First-principles data

barium manganite (P6<sub>3</sub>mc, hexagonal) | GGA-PBEsol | energy of formation: -2.38 eV/atom
MoZrCN (R3m, rhombohedral) | PET-MAD-S 1.6 (machine-learned potential) | energy of formation: -0.85 eV/atom
zirconium nitride (P6<sub>3</sub>/mmc, hexagonal), P63/mmc starting geometry | SCAN (remark: doubtful: it includes the strain energy of another functional's geometry) | energy of formation: -1.96 eV/atom; vs expt.: ZrN (B1, Fm-3m): formation enthalpy -365.5 kJ/mol
GeSnS<sub>2</sub>Se<sub>2</sub> (P3m1, trigonal) | LAK (remark: doubtful: it includes the strain energy of another functional's geometry) | energy of formation: -0.23 eV/atom